Simulation summary

formula & space group & method & result \\
\hline
orthorhombic V$_{3}$FeRu$_{2}$ & Cmmm & DFT-r2SCAN & electric field gradient (EFG) V$_{zz}$ at iron nuclei -0.77 ×10²¹ V/m²; Fe-site field-gradient asymmetry parameter 0.28 \\
monoclinic Ba$_{8}$AgAu$_{2}$ & C2/m & DFT-r2SCAN & d$_{NN}$(Ba–Au) 3.27 Å; d$_{NN}$(Ba–Ag) 3.49 Å \\
triclinic SnN$_{2}$F$_{4}$ & P-1 & r²SCAN+rVV10 & m*$_{h}$,b 2.4 mₑ; hole mass 9° off the a-axis 16 mₑ \\
Y3Ni4Zn2 & Amm2 & DFT-r2SCAN & hyperbolic spectral bandwidth Δ(ħω) 0.00 eV; average interband ε₂ between 800 and 2500 nm 40 \\